Relaxed structures from a DFT study of MgCp2 adsorbed on Si(111), with one Cl on each top Si atom

They can include metastable forms and reference structures, such as a clean host or a free molecule. Learned potentials proposed many of the starting structures, and made any amorphous part.

A slab (C10Cl9H19MgSi54), relaxed in r2SCAN+rVV10 with the first 27 atoms held:
93
Lattice="11.531 0 0 -5.7655 9.9862 0 0 0 32" pbc="T T F"
H 1.921 1.11 5
H 5.765 1.11 5
H 9.609 1.11 5
H 0 4.439 5
H 3.843 4.439 5
H 7.687 4.439 5
H -1.922 7.767 5
H 1.921 7.767 5
H 5.765 7.767 5
Si 1.922 1.11 6.495
Si 5.766 1.11 6.495
Si 9.609 1.11 6.495
Si 0 4.438 6.495
Si 3.844 4.438 6.495
Si 7.687 4.438 6.495
Si -1.922 7.767 6.495
Si 1.922 7.767 6.495
Si 5.766 7.767 6.495
Si 0 0 7.28
Si 3.844 0 7.28
Si 7.687 0 7.28
Si -1.922 3.329 7.28
Si 1.922 3.329 7.28
Si 5.766 3.329 7.28
Si -3.844 6.657 7.28
Si 0 6.657 7.28
Si 3.844 6.657 7.28
Si 3.845 -0.001 9.628
Si 7.689 0 9.629
Si -1.921 3.328 9.628
Si 1.922 3.328 9.629
Si 5.766 3.328 9.629
Si -3.843 6.657 9.628
Si 0.001 6.657 9.628
Si 3.844 6.657 9.629
Si -5.765 9.985 9.629
Si 0.001 2.218 10.414
Si 3.845 2.218 10.415
Si 7.689 2.219 10.416
Si -1.92 5.548 10.414
Si 1.923 5.547 10.415
Si 5.767 5.547 10.415
Si -3.841 8.876 10.414
Si 0.002 8.876 10.415
Si 3.845 8.876 10.416
Si -0.001 2.217 12.769
Si 3.847 2.216 12.77
Si 7.689 2.217 12.771
Si -1.92 5.549 12.768
Si 1.923 5.548 12.771
Si 5.767 5.547 12.77
Si -3.84 8.875 12.769
Si 0.003 8.875 12.77
Si 3.843 8.875 12.772
Si 1.923 1.109 13.537
Si 5.769 1.106 13.543
Si 9.61 1.107 13.545
Si 0.001 4.436 13.537
Si 3.845 4.436 13.536
Si 7.691 4.438 13.536
Si -1.918 7.767 13.543
Si 1.923 7.765 13.545
Si 5.769 7.766 13.537
Cl 1.913 1.106 15.602
Cl 5.771 1.107 15.602
Cl 9.605 1.104 15.605
Cl -0.008 4.428 15.601
Cl 3.848 4.433 15.601
Cl 7.702 4.449 15.601
Cl -1.911 7.769 15.604
Cl 1.925 7.759 15.605
Cl 5.783 7.769 15.601
H 3.737 2.007 17.716
H 6.055 3.361 17.704
H 1.706 5.436 17.732
H 4.022 6.793 17.694
C 4.285 2.333 18.588
C 5.51 3.049 18.582
C 2.268 5.753 18.599
C 3.492 6.471 18.578
Mg 3.898 4.406 19.559
C 3.913 2.113 19.939
C 5.894 3.271 19.928
C 3.887 6.701 19.92
C 1.907 5.54 19.953
H 4.772 7.232 20.239
H 3.034 1.585 20.277
H 6.789 3.78 20.257
H 1.02 5.033 20.301
C 4.908 2.693 20.767
C 2.908 6.126 20.77
H 4.92 2.683 21.847
H 2.916 6.143 21.85

A slab (C10Cl9H19MgSi54), relaxed in r2SCAN+rVV10 with the first 27 atoms held:
93
Lattice="11.531 0 0 -5.7655 9.9862 0 0 0 32" pbc="T T F"
H 1.921 1.11 5
H 5.765 1.11 5
H 9.609 1.11 5
H 0 4.439 5
H 3.843 4.439 5
H 7.687 4.439 5
H -1.922 7.767 5
H 1.921 7.767 5
H 5.765 7.767 5
Si 1.922 1.11 6.495
Si 5.766 1.11 6.495
Si 9.609 1.11 6.495
Si 0 4.438 6.495
Si 3.844 4.438 6.495
Si 7.687 4.438 6.495
Si -1.922 7.767 6.495
Si 1.922 7.767 6.495
Si 5.766 7.767 6.495
Si 0 0 7.28
Si 3.844 0 7.28
Si 7.687 0 7.28
Si -1.922 3.329 7.28
Si 1.922 3.329 7.28
Si 5.766 3.329 7.28
Si -3.844 6.657 7.28
Si 0 6.657 7.28
Si 3.844 6.657 7.28
Si 0.001 -0.001 9.629
Si -1.921 3.328 9.629
Si 1.923 3.328 9.628
Si 5.766 3.328 9.629
Si -3.843 6.656 9.629
Si 0.002 6.656 9.628
Si 3.845 6.657 9.629
Si -1.921 9.985 9.629
Si 1.923 9.985 9.629
Si 0.002 2.219 10.415
Si 3.845 2.218 10.416
Si 7.689 2.218 10.415
Si -1.919 5.547 10.414
Si 1.924 5.546 10.416
Si 5.767 5.547 10.417
Si -3.843 8.875 10.415
Si 0.001 8.874 10.415
Si 3.845 8.876 10.416
Si 0.003 2.219 12.77
Si 3.846 2.219 12.771
Si 7.689 2.218 12.771
Si -1.917 5.546 12.769
Si 1.925 5.545 12.771
Si 5.766 5.546 12.773
Si -3.844 8.874 12.771
Si 0.003 8.873 12.769
Si 3.845 8.874 12.772
Si 1.924 1.107 13.539
Si 5.767 1.105 13.536
Si 9.613 1.108 13.538
Si 0.004 4.438 13.544
Si 3.846 4.436 13.546
Si 7.691 4.438 13.537
Si -1.92 7.765 13.538
Si 1.925 7.763 13.543
Si 5.767 7.765 13.546
Cl 1.919 1.1 15.603
Cl 5.77 1.097 15.601
Cl 9.622 1.119 15.603
Cl 0.011 4.441 15.605
Cl 3.851 4.428 15.607
Cl 7.71 4.445 15.601
Cl -1.929 7.762 15.602
Cl 1.923 7.76 15.604
Cl 5.761 7.762 15.607
H 5.989 3.422 17.643
H 2.215 9.957 17.723
H 3.634 2.147 17.829
H -0.143 8.675 17.762
C 5.49 3.146 18.56
C 0.42 8.992 18.628
C 1.666 9.669 18.607
C 4.245 2.472 18.659
Mg 5.872 1.098 19.588
C 5.955 3.404 19.875
C 2.068 9.889 19.949
C 3.942 2.314 20.035
C 0.052 8.794 19.983
H 6.87 3.915 20.135
H 8.746 0.385 20.268
H -0.841 8.295 20.332
H 3.055 1.85 20.44
C 4.998 2.89 20.786
C 1.07 9.348 20.8
H 5.056 2.942 21.864
H 1.09 9.345 21.88

A slab (C10Cl9H19MgSi54), relaxed in r2SCAN+rVV10 with the first 27 atoms held:
93
Lattice="11.531 0 0 -5.7655 9.9862 0 0 0 32" pbc="T T F"
H 1.921 1.11 5
H 5.765 1.11 5
H 9.609 1.11 5
H 0 4.439 5
H 3.843 4.439 5
H 7.687 4.439 5
H -1.922 7.767 5
H 1.921 7.767 5
H 5.765 7.767 5
Si 1.922 1.11 6.495
Si 5.766 1.11 6.495
Si 9.609 1.11 6.495
Si 0 4.438 6.495
Si 3.844 4.438 6.495
Si 7.687 4.438 6.495
Si -1.922 7.767 6.495
Si 1.922 7.767 6.495
Si 5.766 7.767 6.495
Si 0 0 7.28
Si 3.844 0 7.28
Si 7.687 0 7.28
Si -1.922 3.329 7.28
Si 1.922 3.329 7.28
Si 5.766 3.329 7.28
Si -3.844 6.657 7.28
Si 0 6.657 7.28
Si 3.844 6.657 7.28
Si 0 -0.001 9.629
Si 3.843 0 9.629
Si 7.688 -0.001 9.629
Si -1.921 3.329 9.629
Si 1.922 3.33 9.628
Si 5.766 3.328 9.629
Si -3.845 6.658 9.629
Si -0.003 6.658 9.628
Si 3.842 6.656 9.628
Si 0.002 2.219 10.414
Si 3.844 2.218 10.414
Si 7.689 2.218 10.414
Si -1.923 5.547 10.418
Si 1.918 5.549 10.413
Si 5.766 5.547 10.414
Si -3.844 8.876 10.418
Si 0 8.877 10.416
Si 3.844 8.874 10.414
Si 0.002 2.219 12.768
Si 3.843 2.22 12.768
Si 7.69 2.218 12.769
Si -1.924 5.547 12.774
Si 5.764 5.547 12.769
Si 1.915 5.551 12.767
Si -3.845 8.877 12.775
Si -0.001 8.877 12.773
Si 3.844 8.873 12.768
Si 1.924 1.11 13.544
Si 5.766 1.112 13.537
Si 9.614 1.106 13.533
Si -0.002 4.436 13.544
Si 3.838 4.441 13.53
Si 7.684 4.436 13.54
Si -1.922 7.767 13.544
Si 1.922 7.768 13.544
Si 5.765 7.764 13.545
Cl 1.929 1.116 15.606
Cl 5.773 1.125 15.603
Cl 9.63 1.094 15.593
Cl -0.008 4.43 15.606
Cl 7.674 4.424 15.606
Cl 3.816 4.453 15.59
Cl -1.921 7.766 15.607
Cl 1.924 7.772 15.606
Cl 5.764 7.756 15.607
H 7.734 0.541 17.834
H 4.255 2.579 17.792
H 9.07 2.88 17.862
H 5.598 4.914 17.873
C 8.023 1.099 18.713
C 8.729 2.331 18.727
C 4.572 3.101 18.683
C 5.279 4.332 18.726
Mg 6.636 2.701 19.666
C 4.337 2.686 20.018
C 7.783 0.717 20.057
C 8.924 2.708 20.081
C 5.479 4.674 20.087
H 3.81 1.792 20.32
H 9.44 3.592 20.424
H 1.513 9.805 20.38
H 5.976 5.561 20.451
C 8.339 1.711 20.902
C 4.898 3.657 20.886
H 8.331 1.703 21.982
H 4.875 3.632 21.965

A slab (C10Cl9H19MgSi54), relaxed in r2SCAN+rVV10 with the first 27 atoms held:
93
Lattice="11.531 0 0 -5.7655 9.9862 0 0 0 32" pbc="T T F"
H 1.921 1.11 5
H 5.765 1.11 5
H 9.609 1.11 5
H 0 4.439 5
H 3.843 4.439 5
H 7.687 4.439 5
H -1.922 7.767 5
H 1.921 7.767 5
H 5.765 7.767 5
Si 1.922 1.11 6.495
Si 5.766 1.11 6.495
Si 9.609 1.11 6.495
Si 0 4.438 6.495
Si 3.844 4.438 6.495
Si 7.687 4.438 6.495
Si -1.922 7.767 6.495
Si 1.922 7.767 6.495
Si 5.766 7.767 6.495
Si 0 0 7.28
Si 3.844 0 7.28
Si 7.687 0 7.28
Si -1.922 3.329 7.28
Si 1.922 3.329 7.28
Si 5.766 3.329 7.28
Si -3.844 6.657 7.28
Si 0 6.657 7.28
Si 3.844 6.657 7.28
Si 3.846 -0.001 9.629
Si 7.688 -0.001 9.628
Si -1.918 3.327 9.628
Si 1.925 3.327 9.628
Si 5.768 3.328 9.629
Si -3.84 6.656 9.628
Si 0.005 6.657 9.627
Si 3.848 6.657 9.628
Si -5.764 9.983 9.627
Si 0.004 2.215 10.41
Si 3.847 2.218 10.417
Si 7.691 2.218 10.414
Si -1.916 5.547 10.411
Si 1.928 5.546 10.412
Si 5.77 5.546 10.415
Si -3.84 8.875 10.414
Si 0.002 8.875 10.418
Si 3.845 8.876 10.414
Si 0.007 2.213 12.763
Si 3.849 2.218 12.774
Si 7.694 2.215 12.769
Si -1.911 5.545 12.764
Si 1.933 5.547 12.765
Si 5.774 5.546 12.77
Si -3.839 8.874 12.769
Si 0.005 8.874 12.774
Si 3.846 8.876 12.769
Si 1.928 1.106 13.542
Si 5.772 1.108 13.542
Si 9.617 1.108 13.541
Si 0.014 4.432 13.524
Si 3.854 4.437 13.544
Si 7.7 4.435 13.532
Si -1.919 7.762 13.539
Si 1.927 7.763 13.543
Si 5.769 7.766 13.538
Cl 1.925 1.104 15.603
Cl 5.776 1.109 15.605
Cl 9.62 1.11 15.603
Cl 0.033 4.417 15.583
Cl 3.86 4.444 15.606
Cl 7.729 4.431 15.597
Cl -1.934 7.752 15.604
Cl 1.925 7.756 15.605
Cl 5.756 7.768 15.599
H 6.234 5.639 17.701
H -1.746 3.663 17.788
H -0.61 6.107 17.836
H -4.107 8.021 18.099
C -1.483 4.226 18.671
C -0.881 5.513 18.696
C 6.494 6.068 18.657
C 7.117 7.325 18.868
Mg -2.978 5.688 19.675
C 6.249 5.482 19.925
C -1.661 3.801 20.012
H 5.772 4.529 20.101
C -0.69 5.88 20.052
H 9.45 2.858 20.328
C -4.278 7.517 20.266
H -0.243 6.799 20.403
H -3.852 8.384 20.749
C -1.172 4.823 20.865
C 6.717 6.378 20.919
H -1.157 4.795 21.945
H 6.663 6.225 21.987

A slab (C10Cl9H19MgSi54), relaxed in r2SCAN+rVV10 with the first 27 atoms held:
93
Lattice="11.531 0 0 -5.7655 9.9862 0 0 0 32" pbc="T T F"
H 1.921 1.11 5
H 5.765 1.11 5
H 9.609 1.11 5
H 0 4.439 5
H 3.843 4.439 5
H 7.687 4.439 5
H -1.922 7.767 5
H 1.921 7.767 5
H 5.765 7.767 5
Si 1.922 1.11 6.495
Si 5.766 1.11 6.495
Si 9.609 1.11 6.495
Si 0 4.438 6.495
Si 3.844 4.438 6.495
Si 7.687 4.438 6.495
Si -1.922 7.767 6.495
Si 1.922 7.767 6.495
Si 5.766 7.767 6.495
Si 0 0 7.28
Si 3.844 0 7.28
Si 7.687 0 7.28
Si -1.922 3.329 7.28
Si 1.922 3.329 7.28
Si 5.766 3.329 7.28
Si -3.844 6.657 7.28
Si 0 6.657 7.28
Si 3.844 6.657 7.28
Si 0 0 9.629
Si 3.844 0 9.628
Si 7.688 0.001 9.628
Si -1.921 3.329 9.629
Si 1.923 3.328 9.628
Si 5.766 3.328 9.628
Si -3.843 6.656 9.628
Si 0.001 6.658 9.628
Si 3.844 6.657 9.629
Si 0.002 2.219 10.415
Si 3.845 2.218 10.417
Si 7.689 2.219 10.416
Si -1.92 5.547 10.415
Si 1.923 5.547 10.414
Si 5.766 5.546 10.414
Si -3.842 8.876 10.413
Si 0.001 8.877 10.414
Si 3.844 8.877 10.416
Si 0.001 2.218 12.771
Si 3.845 2.217 12.774
Si 7.689 2.219 12.771
Si -1.92 5.546 12.77
Si 1.922 5.545 12.768
Si 5.768 5.544 12.768
Si -3.842 8.876 12.768
Si 0.001 8.878 12.768
Si 3.844 8.878 12.771
Si 1.922 1.107 13.542
Si 5.769 1.109 13.545
Si 9.611 1.111 13.543
Si 0.001 4.437 13.543
Si 3.845 4.438 13.539
Si 7.691 4.438 13.544
Si -1.919 7.766 13.536
Si 1.921 7.764 13.536
Si 5.767 7.764 13.53
Cl 1.919 1.097 15.606
Cl 5.775 1.111 15.605
Cl 9.611 1.117 15.604
Cl -0.001 4.435 15.604
Cl 3.839 4.44 15.604
Cl 7.694 4.45 15.604
Cl -1.908 7.772 15.6
Cl 1.904 7.754 15.599
Cl 5.773 7.757 15.594
H 3.767 8.806 17.43
H -3.749 6.921 17.685
H 5.721 5.204 17.823
H -0.078 0.442 18.373
C 3.999 8.971 18.471
C 7.324 6.553 18.591
C 6.236 5.644 18.664
C 5.015 9.827 18.969
H 2.509 7.69 19.527
Mg 5.543 7.653 19.603
C 3.337 8.383 19.578
C -3.818 6.876 19.915
C 5.955 5.406 20.033
H -3.01 7.537 20.195
H 5.19 4.749 20.419
C 4.979 9.768 20.386
C 6.868 6.168 20.806
C 3.942 8.877 20.762
H -0.147 0.332 21.062
H 3.656 8.626 21.774
H 6.918 6.193 21.885

A slab (C10Cl9H19MgSi54), relaxed in r2SCAN+rVV10 with the first 27 atoms held:
93
Lattice="11.531 0 0 -5.7655 9.9862 0 0 0 32" pbc="T T F"
H 1.921 1.11 5
H 5.765 1.11 5
H 9.609 1.11 5
H 0 4.439 5
H 3.843 4.439 5
H 7.687 4.439 5
H -1.922 7.767 5
H 1.921 7.767 5
H 5.765 7.767 5
Si 1.922 1.11 6.495
Si 5.766 1.11 6.495
Si 9.609 1.11 6.495
Si 0 4.438 6.495
Si 3.844 4.438 6.495
Si 7.687 4.438 6.495
Si -1.922 7.767 6.495
Si 1.922 7.767 6.495
Si 5.766 7.767 6.495
Si 0 0 7.28
Si 3.844 0 7.28
Si 7.687 0 7.28
Si -1.922 3.329 7.28
Si 1.922 3.329 7.28
Si 5.766 3.329 7.28
Si -3.844 6.657 7.28
Si 0 6.657 7.28
Si 3.844 6.657 7.28
Si -1.921 3.327 9.629
Si 1.921 3.326 9.629
Si 5.765 3.326 9.628
Si -3.843 6.655 9.629
Si 0.001 6.657 9.628
Si 3.843 6.656 9.628
Si -1.923 9.984 9.63
Si 1.919 9.984 9.628
Si 5.764 9.982 9.628
Si 0 2.214 10.413
Si 3.843 2.216 10.416
Si 7.688 2.217 10.414
Si -1.92 5.546 10.414
Si 1.922 5.545 10.415
Si 5.765 5.545 10.413
Si -3.844 8.874 10.417
Si -0.001 8.874 10.419
Si 3.841 8.874 10.415
Si 0 2.213 12.767
Si 3.842 2.215 12.772
Si 7.687 2.214 12.769
Si -1.918 5.544 12.768
Si 1.922 5.544 12.769
Si 5.764 5.544 12.768
Si -3.846 8.872 12.773
Si -0.001 8.873 12.777
Si 3.84 8.873 12.77
Si 1.921 1.105 13.543
Si 5.766 1.107 13.544
Si 9.61 1.105 13.54
Si 0.003 4.43 13.538
Si 3.843 4.434 13.541
Si 7.69 4.436 13.529
Si -1.924 7.761 13.544
Si 1.921 7.761 13.546
Si 5.762 7.762 13.54
Cl 1.919 1.104 15.605
Cl 5.771 1.116 15.606
Cl 9.612 1.099 15.603
Cl 0.006 4.409 15.599
Cl 3.836 4.433 15.603
Cl 7.701 4.443 15.593
Cl 5.746 7.748 15.601
Cl -1.937 7.757 15.609
Cl 1.921 7.755 15.607
H 5.799 5.364 17.537
H 9.354 3.273 17.706
H -1.171 5.761 17.897
H 6.886 7.678 18.376
C -1.972 3.807 18.623
C 5.974 5.647 18.564
C -1.435 5.118 18.723
C 6.542 6.87 19.006
H 5.196 3.894 19.704
C 5.657 4.871 19.708
Mg 7.968 5.154 19.653
C 9.363 3.312 19.937
C -1.297 5.429 20.1
H 8.98 2.336 20.197
C 6.574 6.849 20.424
H -0.905 6.351 20.504
C -1.75 4.315 20.85
C 6.028 5.614 20.857
H 6.941 7.64 21.062
H -1.763 4.237 21.927
H 5.903 5.302 21.884
